Simulation summary

Tb6Cr16GeSi6 (Fm-3m); DFT (PBE); formation energy -0.11 eV per atom
ScGe2SbSe5 (P3m1); rVV10; formation energy -0.64 eV per atom
ordered Sn0.5Ge0.5 (P63mc); DFT-LDA (remark: doubtful: it includes the strain energy of another functional's geometry); formation energy 0.05 eV per atom
ordered Sr0.5Ca0.5Zr0.5Ti0.5O3 (F-43m); DFT (PBE); formation energy -3.17 eV per atom
LiTlSnAs2 (P-4m2); DFT (PBE); formation energy -0.16 eV per atom
CrFe2F9 (P-3m1); PBE+U; formation energy -2.79 eV per atom
Nb2W5 (C2/m); PBE+rVV10L (remark: doubtful: it includes the strain energy of another functional's geometry); formation energy -0.04 eV per atom
Hf3NbO8 (Pmm2); MACE-MPA-0 (machine-learned potential); formation energy -3.40 eV per atom
ordered GaAl0.5In0.5O3 (R3); MACE-MPA-0 (machine-learned potential); formation energy -2.18 eV per atom
ordered Hf0.5Ti0.5MoSi2 (Pmm2); PW91 (remark: doubtful: it includes the strain energy of another functional's geometry); formation energy -0.31 eV per atom
Al12P6As3BiSb2 (P1); DFT (PBEsol); formation energy -0.35 eV per atom
AlB5N6 (P-6m2); DFT-LDA (remark: doubtful: it includes the strain energy of another functional's geometry); formation energy -1.23 eV per atom